Calculated properties

Calculations on CaZnCdWO6 in R3 with B3PW91 yield a lowest photon energy hν with α ≥ 10 μm⁻¹ of 4.916 eV, a R(589 nm) of 12.36 %, a RI at 589 nm of 2.084, an extinction coefficient κ (λ = 589 nm) of 0.000, a RI at 193 nm of 1.961 and an extinction coefficient κ (λ = 193 nm) of 1.558.
Calculations on cubic CsVBr<sub>6</sub> in F-43m with DFT (r2SCAN) yield a lowest photon energy hν with α ≥ 10 μm⁻¹ of 1.050 eV, a RI at 193 nm of 1.587 and an extinction coefficient κ (λ = 193 nm) of 0.035.
With DFT (PBEsol), we obtain for rhombohedral BaNiS<sub>2</sub>O<sub>8</sub> in R-3 (in the unit cell of BaNiSe<sub>2</sub>O<sub>8</sub>) a lowest photon energy hν with α ≥ 10 μm⁻¹ of 2.892 eV, a R(589 nm) of 9.408 %, a RI at 589 nm of 1.885, an extinction coefficient κ (λ = 589 nm) of 0.000, a RI at 193 nm of 2.105 and an extinction coefficient κ (λ = 193 nm) of 0.141.
With mBJ, we obtain for monoclinic Au<sub>2</sub>HgSiS<sub>3</sub>Se in Cm a lowest photon energy hν with α ≥ 10 μm⁻¹ of 2.594 eV, a R(589 nm) of 24.53 %, a RI at 589 nm of 2.960, an extinction coefficient κ (λ = 589 nm) of 0.086, a RI at 193 nm of 1.963 and an extinction coefficient κ (λ = 193 nm) of 1.444.
Calculations on AgGaO2 in Pna21 (+1% biaxial strain in the (100) plane, other dimensions held) with hybrid DFT (HSE06) yield a lowest photon energy hν with α ≥ 10 μm⁻¹ of 3.598 eV, a R(589 nm) of 15.72 %, a RI at 589 nm of 2.289, an extinction coefficient κ (λ = 589 nm) of 0.213, a RI at 193 nm of 1.982 and an extinction coefficient κ (λ = 193 nm) of 0.561.
With DFT (r2SCAN), we obtain for tetragonal Hg<sub>3</sub>Zn<sub>2</sub>S<sub>5</sub> in I-4m2 a lowest photon energy hν with α ≥ 10 μm⁻¹ of 2.257 eV, a R(589 nm) of 24.45 %, a RI at 589 nm of 2.901, an extinction coefficient κ (λ = 589 nm) of 0.376, a RI at 193 nm of 2.431 and an extinction coefficient κ (λ = 193 nm) of 1.840.
Calculations on tetragonal SrAg<sub>2</sub>F<sub>8</sub> in I422 with LC-ωPBE yield a lowest photon energy hν with α ≥ 10 μm⁻¹ of 9.952 eV, a R(589 nm) of 3.126 %, a RI at 589 nm of 1.429, an extinction coefficient κ (λ = 589 nm) of 0.000, a RI at 193 nm of 1.503 and an extinction coefficient κ (λ = 193 nm) of 0.000.
Calculations on Na2HF in P4/mmm with DFT (PBEsol) yield a lowest photon energy hν with α ≥ 10 μm⁻¹ of 4.949 eV, a R(589 nm) of 5.219 %, a RI at 589 nm of 1.592, an extinction coefficient κ (λ = 589 nm) of 0.000, a RI at 193 nm of 1.665 and an extinction coefficient κ (λ = 193 nm) of 1.335.
With hybrid DFT (HSE06), we obtain for trigonal YLuLa<sub>2</sub>O<sub>6</sub> in P-3m1 a lowest photon energy hν with α ≥ 10 μm⁻¹ of 5.768 eV, a R(589 nm) of 10.88 %, a RI at 589 nm of 1.985, an extinction coefficient κ (λ = 589 nm) of 0.000, a RI at 193 nm of 2.546 and an extinction coefficient κ (λ = 193 nm) of 0.466.
As measured, unstrained AgInSe2 (chalcopyrite, I-42d) has a refractive index of 2.62 (at 10600 nm). Calculations on chalcopyrite AgInSe2 in I-42d (+2.4% uniaxial strain along [001], other dimensions held) with evGW0@r2SCAN yield a lowest photon energy hν with α ≥ 10 μm⁻¹ of 2.084 eV, a R(589 nm) of 25.27 %, a RI at 589 nm of 2.934, an extinction coefficient κ (λ = 589 nm) of 0.479, a RI at 193 nm of 2.411 and an extinction coefficient κ (λ = 193 nm) of 1.696.
With DFT (r2SCAN), we obtain for tetragonal In<sub>2</sub>CS in I-42d (+4.5% strain applied along the [110] axis) a lowest photon energy hν with α ≥ 10 μm⁻¹ of 2.445 eV, a R(589 nm) of 26.58 %, a RI at 589 nm of 3.091, an extinction coefficient κ (λ = 589 nm) of 0.322, a RI at 193 nm of 1.904 and an extinction coefficient κ (λ = 193 nm) of 1.936.
Calculations on rhombohedral Zn<sub>3</sub>InAlSe<sub>6</sub> in R3 (under biaxial strain of +3% in the (0001) plane) with DFT (r2SCAN) yield a lowest photon energy hν with α ≥ 10 μm⁻¹ of 3.140 eV, a R(589 nm) of 22.22 %, a RI at 589 nm of 2.777, an extinction coefficient κ (λ = 589 nm) of 0.126, a RI at 193 nm of 2.385 and an extinction coefficient κ (λ = 193 nm) of 1.975.
With rev-vdW-DF2, we obtain for monoclinic Te<sub>2</sub>O<sub>2</sub>SeS in Pm (under biaxial strain of -2% in the (001) plane) (remark: doubtful: it relaxed to a cell whose proportions differ from the given one's by over 8%) a lowest photon energy hν with α ≥ 10 μm⁻¹ of 1.902 eV, a R(589 nm) of 46.80 %, a RI at 589 nm of 5.091, an extinction coefficient κ (λ = 589 nm) of 1.086, a RI at 193 nm of 1.054 and an extinction coefficient κ (λ = 193 nm) of 1.542.
Calculations on monoclinic Ca<sub>2</sub>LuSbO<sub>6</sub> in C2/m with DFT (r2SCAN) yield a lowest photon energy hν with α ≥ 10 μm⁻¹ of 5.167 eV, a R(589 nm) of 10.59 %, a RI at 589 nm of 1.965, an extinction coefficient κ (λ = 589 nm) of 0.000, a RI at 193 nm of 2.398 and an extinction coefficient κ (λ = 193 nm) of 0.313.
Calculations on monoclinic K<sub>2</sub>Al<sub>2</sub>Se<sub>3</sub>S in Pm with hybrid DFT (HSE06) yield a lowest photon energy hν with α ≥ 10 μm⁻¹ of 4.810 eV, a R(589 nm) of 11.79 %, a RI at 589 nm of 2.046, an extinction coefficient κ (λ = 589 nm) of 0.000, a RI at 193 nm of 2.652 and an extinction coefficient κ (λ = 193 nm) of 1.307.
When unstrained CdGeP2 (chalcopyrite, I-42d) is measured, the refractive index is 3.15 (at 10600 nm). Calculations on tetragonal CdGeP<sub>2</sub> in P-4m2 (in the unit cell of CdSnP<sub>2</sub>) with mTASK (remark: doubtful: so small a gap may close between the k-points) yield a lowest photon energy hν with α ≥ 10 μm⁻¹ of 1.615 eV, a R(589 nm) of 25.19 %, a RI at 589 nm of 2.824, an extinction coefficient κ (λ = 589 nm) of 0.691, a RI at 193 nm of 2.080 and an extinction coefficient κ (λ = 193 nm) of 2.212.